{"compound": "Ga7P4Sb3", "space_group": "Cm, No. 8", "system": "neutral missing Sb atom (v_Sb) (site 2 of 3), simulation box of 42 atoms", "method": "r2SCAN meta-GGA", "remark": "doubtful: the moment doesn't fit the electron count, so bands are partly filled on this k-mesh", "net spin moment of the cell [μB]": 0.806, "largest spin moment on one atom [μB]": 0.091}
{"compound": "Sc2InAlN4", "space_group": "P4mm", "system": "(110) surface, 11.1 Å film", "method": "PET-OMat-S (machine-learned potential)", "surface energy [J/m2]": 0.8}
{"compound": "InYO3", "space_group": "Pnma, No. 62", "system": "Ga-on-In substitution (Ga_In), doped with 12.5% gallium", "method": "HSE06 hybrid DFT", "lattice constant a [Å]": 5.756, "lattice constant b [Å]": 8.072, "lattice constant c [Å]": 5.441, "mean distance from the doped site to its 6 nearest neighbours [Å]": 2.034, "change in volume per atom [%]": -1.857}
{"compound": "Co3Rh3WTi", "space_group": "P-4m2, No. 115", "system": "neutral W-on-Rh antisite defect (W_Rh) (next to 4 Co, 4 Rh and 4 Ti), simulation box of 32 atoms", "method": "TM", "density of states within about 0.4 eV of the Fermi level [states/eV per atom]": 0.825}
{"compound": "WBaN3 (010)", "space_group": "C2/m, No. 12", "system": "5.8-Å-thick slab", "method": "HSE06 hybrid DFT", "ionization potential [eV]": 3.0}
{"compound": "AlZnCo2Ir2Ti2", "space_group": "P-4m2, No. 115", "system": "neutral Al-on-Ti antisite defect (Al_Ti) (site 1 of 2), simulation box of 32 atoms", "method": "GGA-PBEsol", "density of states within about 0.4 eV of the Fermi level [states/eV per atom]": 0.459, "spin polarisation near the Fermi level [%]": 30.46, "net spin moment of the cell [μB]": 3.016, "largest spin moment on one atom [μB]": 0.478}
{"compound": "MgLa2YO", "space_group": "P4/mmm", "system": "S substituting for O, 1 in 6", "method": "r2SCAN meta-GGA", "remark": "doubtful", "substitution energy [eV]": 2.3}
{"compound": "AlFeCo2", "space_group": "Fm-3m, No. 225", "system": "Ag-on-Fe substitution (Ag_Fe), 1 out of 8", "method": "HSE06 hybrid DFT", "substitution energy [eV]": 2.5}
{"compound": "Cr5Fe3", "space_group": "Cmmm", "system": "(010) surface, 5.9 Å film", "method": "r2SCAN+rVV10", "remark": "doubtful: the reference from which the result counts may be unsound", "surface energy [J/m2]": 2.7}
{"compound": "AlZn2SrSi", "space_group": "I4mm, No. 107", "method": "PET-MAD-S 1.6 (machine-learned potential)", "elastic constant C44 [GPa]": 49.12, "Poisson's ratio (Hill average)": 0.224, "longitudinal speed of sound in a polycrystal [km/s]": 5.059, "transverse speed of sound in a polycrystal [km/s]": 3.018, "elastic Debye temperature [K]": 368.9}
{"compound": "Ba2SrS3", "space_group": "Immm", "system": "(010) surface, 9.3 Å film", "method": "HSE06 hybrid DFT", "electron affinity [eV]": 1.7}
{"compound": "AlCuY", "space_group": "P-62m, No. 189", "method": "r2SCAN meta-GGA", "formation energy [eV/atom]": -0.5}